DFT results

Q: What does r²SCAN give for CuHMgPd2 in P4/mmm, no. 123?
A: The unscreened plasma energy of free electrons is 3.82 eV, the least unscreened plasma energy over polarisations is 3.63 eV, the plasmonic quality −ε1/ε2 at 633 nm is 0.23, the sunlight absorbed by an opaque piece is 38 %, the daylight through a 10 nm film is 21 % and the width of hyperbolic range is 0.00 eV.